Computed values

α-Ca, under +4.5% shear between [001] and [110] by PBEsol → electrons' mean free path at 300 K 18.39 nm
rock-salt HfN by PBEsol → electrons' mean free path at 300 K 6.029 nm
rock-salt ScS (Fm-3m) by r2SCAN → electrons' mean free path at 300 K 2.592 nm
L12 ScPt₃ (Pm3̄m, cubic) by PBEsol → electrons' mean free path at 300 K 9.223 nm
tetragonal TiH₂, P = 7.5 GPa by PBEsol → electrons' mean free path at 300 K 9.341 nm
AlB2-type TaB₂ (P6/mmm, hexagonal) by PBEsol → electrons' mean free path at 300 K 6.647 nm
L12 ScGa₃ (Pm3̄m, cubic) by PBEsol → electrons' mean free path at 300 K 8.300 nm
AlB2-type NbB₂ (P6/mmm, hexagonal) by PBEsol → electrons' mean free path at 300 K 7.686 nm
Pt7Sb (Fm-3m) by PBEsol → electrons' mean free path at 300 K 2.851 nm
C15 LaIr₂ by PBEsol → electrons' mean free path at 300 K 6.693 nm